Ga<sub>3</sub>Al<sub>5</sub>As<sub>8</sub> (space group P3m1), +1.2% (11-20) biaxial strain; PBE; hole eff. mass (directional harmonic avg.): 0.152 m0; strain energy E<sub>s</sub>: 2.916 meV per atom; direction-averaged in-plane stress σ<sub>ip</sub> (positive for tension): 1.639 GPa
8H-ZnS (space group P63mc), -2% biaxial strain in the (0001) plane; PBEsol+D3(BJ); hole eff. mass (directional harmonic avg.): 0.427 m0; vs measured: unstrained ZnS (phase not stated): hole mass 0.59 m_e
MgCdSnGeO6 (space group R3), +1.5% biaxial strain in the (0001) plane; PBEsol; hole eff. mass (directional harmonic avg.): 1.964 m0; strain energy E<sub>s</sub>: 5.286 meV per atom; direction-averaged in-plane stress σ<sub>ip</sub> (positive for tension): 5.256 GPa
Ge<sub>3</sub>Sn<sub>3</sub>N<sub>8</sub> (space group Pm); mBJ (remark: doubtful); hole eff. mass (directional harmonic avg.): 2.736 m0